Computed values

gallium mononitride, fluorine–sulfur complex (F_i–S_N), defect charge 0, Cs point symmetry by r²SCAN -> interatomic distance d_F–Ga from the defect F, averaged over 2 adjacent Ga atoms 1.983 Å, total spin magnetic moment 0 μB